DFT results

We ran HSE06 on interstitial O near the interface of SiO2 with the ±c faces of 4H-SiC (0.6 Å into the amorphous SiO2 from interface 2, the C face, (000-1), of 4H-SiC against SiO2, bonded to 1 C + 2 Si at charge +2, bonded to 2 Si at charge -2) (remark: one site in one model; this method missed its lab check) and found that its (0/-2) charge transition level above the VBM of 4H-SiC is 2.92 eV, its ε(0/-2) relative to the conduction band minimum of 4H-SiC, measured downward is 0.22 eV, its 0/-2 CTL referenced to the VBM of amorphous SiO2 is 5.24 eV and its conduction band minimum of amorphous SiO2 minus the (0/-2) charge transition level is 2.23 eV.
When the C interstitial near the Al2O3/4H-SiC(0001) interface (C-face (000-1) 4H-SiC/a-Al2O3 interface 2, 4.0 Å on the Al2O3 side, bonded to 1 Al + 2 O in the +2 state and to 5 Al in the -4 state) is calculated with r2SCAN (remark: one site in one model; a metastable level in HSE06; not converged with the cell's size; the same calculation in HSE06 missed its lab check), the (+2/+1) charge transition level above the VBM of 4H-SiC is 0.58 eV.